Calculated properties

| Formula | Space group | Case | Theory | Remark | Result |
|---|---|---|---|---|---|
| bare Si(100), with buckled dimers (p(2×2)) | - | one impact of a neutral 12 eV H atom, incident along the normal, on a line that passes 1.79 Å from Si at the top and 0.84 Å from Si 1.4 Å below the top, slab at 0 K, depths below the host's highest atom, negative above it | r2SCAN molecular dynamics | one trajectory, not a mean | kinetic energy of the projectile at t = 7.4 fs 9.49 eV; kinetic energy of the projectile at t = 8 fs 10.31 eV; kinetic energy of the projectile at t = 17.2 fs 11.95 eV; kinetic energy of the projectile at t = 26.5 fs 11.70 eV; kinetic energy of the projectile at t = 34.7 fs 10.91 eV; kinetic energy of the projectile at t = 44.3 fs 11.11 eV |
| Al2La | Fd-3m, #227 | randomly distributed Al vacancies, Al-site fraction 9%, overall site fraction 5.9/100 | r2SCAN on PBEsol geometries | - | approximate La share of the projected DOS at the Fermi level 76 %; approximate Al share of the projected DOS at the Fermi level 24 % |
| antipolar Pbca-HfO2 with 6.25% of the host cations replaced by scandium and 1.56% of the oxygen sites left vacant to compensate | - | epitaxial constraint: polar phase (001), biaxial strain +2%, orientation of lowest energy for this phase, 1 SQS, Hf30Sc2O63 | r2SCAN+rVV10 | - | cell volume divided by the number of cation sites 33.57 Å³; average biaxial film stress σf (compressive negative) 7.2 GPa |
| first transition state in the aqueous cleavage of the Si-N bond of Si(NHSiH3)(OH)2-NHSiH3 (a cluster model of silicon nitride) by acid hydrolysis with H3O⁺ | - | 3 further explicit waters, etchant at 1 mol/L, associative path; at this point: Si-O forms | ωB97M-V/SMD//B3LYP-D4 | - | Si–N(leaving group) Wiberg bond index 0.48; leaving N atom charge (IAO) -0.94 e; Si-O Wiberg bond order (forming bond) 0.20 |
| Si2N2O | Cmc21 | F on O's site next to N on O's site, charge +1, spin 1/2, about Cs symmetry, nucleus: Si with 4 N at 1.70 to 1.74 Å, 1.7 Å from the atom with the most spin, mean of 2 alike | DD-PBE0 on HSE06 geometries | - | N↑ − N↓ in the atom's Voronoi cell 0.003 electrons |
| a-SiOₓ (x = 1.5, Si44O66 model) | - | reaction Si-Si + H2 → Si-H + H-Si of one molecule with one Si-Si bond, one bond selected for low TS energy, r = 2.36 Å, CN(attacked Si) = 2 O + 2 Si, CN(leaving Si) = 2 O + 2 Si, angles to the bond at the leaving atom 97°, 115° and 117° | PBE0-D3(BJ) on r2SCAN+rVV10 geometries | the same calculation in r2SCAN+rVV10 missed its lab check on reaction energies; the glass is a bond-switching model | ΔEr with respect to the isolated gas molecule and the empty glass host (exothermic if < 0) 0.51 eV |
| CH3CHI adsorbate on Ru(0001) predosed with 1.3 dmbd per square nanometre | - | 1.59 nm² cell, dmbd: 2,3-dimethylbutadiene | rev-vdW-DF2 | - | Bader charge on the adsorbate (net) -0.07 e; adsorption-induced work function shift Δφ -0.01 eV; highest-frequency harmonic mode of the adsorbate 3025 cm^-1 |
| HfB2 | P6/mmm | Rh migration by the vacancy mechanism, on Hf's site, paired with a vacancy of Hf | DFT-r2SCAN | - | QB(Rh, TS) from Bader charge analysis -0.35 e; transition-state rhodium magnetic moment 0 μB; transition-state relaxation volume 3.1 Å³; shortest Rh–B separation in the transition-state geometry 2.22 Å; shortest Rh–Hf separation in the transition-state geometry 2.61 Å |
| a-GaZnO (Ga:Zn = 1:1) | - | Ga atom (bonded to 4 O; 3.20 Å from the defect) at interstitial H (charge +1; as a hydroxyl; nearest metals Ga at 2.4 Å, Zn at 2.6 Å, Ga at 3.2 Å, Zn at 3.4 Å and Zn at 3.6 Å) | DFT-r2SCAN | such values missed their lab check; a learned potential made the glass; includes a lasting rearrangement of the glass; the sign means little, as η is near 1 | ⁷¹Ga C_Q -9.2 MHz; η (EFG) 0.97 |
| Sn substituting for In, with F added, near the a-HfO2/a-In2O3 interface | - | in the amorphous In2O3, 3.0 Å away from interface 1 | DFT-HSE06 | one site in one model; a metastable level; the glass itself may hold the carrier; this method missed its lab check | thermodynamic transition level ε(+1/0) relative to the valence band maximum of amorphous In2O3 0.88 eV |
| a-GaZnO (Ga:Zn = 2:1) | - | hydroxyl's H at interstitial H (charge +1) | HSE06 on r2SCAN geometries | such values missed their lab check, which had only other elements; a learned potential made the glass; some sites include a lasting rearrangement of the glass | magnitude of the ²H NQCC C_Q, 8-site average for O–H groups bound through O to 1 Ga and 2 Zn 0.249 MHz |
| quartz (SiO2) | P3221, #154 | pair made of substitutional germanium on the silicon site and the oxygen vacancy, net spin moment: 1 μB for charge +1, 0 μB for charge 0, metastable defect configuration for charge 0 | DD-r2SCAN | one charge is never the lowest (negative U); such barriers missed their lab check, and real ones can be far lower | ΔEb for e⁻ capture (Marcus), initial charge state +1 2.11 eV; Marcus hole-capture barrier, q = 0 2.20 eV |
| amorphous indium gallium zinc oxide with an atomic ratio of In:Ga:Zn = 3:1:2 | - | nearest metal to an H on metal at an O vacancy holding one H (charge -1; with two electrons trapped on metals) | LAK ΔSCF on r2SCAN geometries | not checked against measurements; a learned potential made the glass; most sites may ionize in a larger cell; some sites aren't minima in HSE06; some sites include a lasting rearrangement of the glass; most sites are probably less stable than at charge +1 | 1σ spread of the In 3d core-level binding-energy shift over 7 sites where that atom is In 0.15 eV |
| gaseous Rh(N(CH3)2)Cl2 | - | - | ωB97M-V//ωB97X-D3(BJ) | a ground state's spin is unsure | relative energy of the singlet (triplet taken as zero) 6.9 kJ mol⁻¹ |
| the first intermediate in the aqueous cleavage of the Si-Si bond of SiH2(SiH3)-SiH3 (a cluster model of silicon) by HF2⁻ | - | 2 further explicit waters, etchant at 1 mol/L, associative path; at this point: adduct | ωB97M-V/SMD//B3LYP-D4 | - | Wiberg bond order (WBO) of the silicon–silicon bond to the leaving group 0.98; intrinsic atomic orbital (IAO) charge on the Si center 0.40 e; leaving Si atom charge (IAO) 0.35 e; Wiberg index of the Si–F bond just formed 0.24 |
| a single Ni adatom at a B step (with a triangular microfacet) of Au(111) | - | - | transition-state theory on PBEsol with r2SCAN+rVV10's prefactor | the same calculation in r2SCAN+rVV10 missed its lab check on barriers; the adatom is metastable, as it's lower once it enters or rearranges the surface | on-terrace surface-diffusion hopping rate per path at 25 °C 1.1e+10 s⁻¹; on-terrace surface-diffusion hopping rate per path at 100 °C 3e+10 s⁻¹ |